Crystal  Symmetry  Theory  Result
orthorhombic GaEr$_{3}$S$_{6}$  Cmc2$_{1}$  r2SCAN+rVV10  hydrostatic piezoelectric coefficient 0.6 pC/N; least principal strain coefficient in a field along the polar axis -1.27 pC/N; largest piezoelectric shear coefficient 2.6 pC/N; largest coupling of a shear thickness vibration 0.2 %
chalcopyrite SnBeAs$_{2}$  -  r2SCAN  hydrostatic piezoelectric coefficient 0.0 pC/N; largest piezoelectric shear coefficient 1.3 pC/N; largest coupling of a shear thickness vibration 0.1 %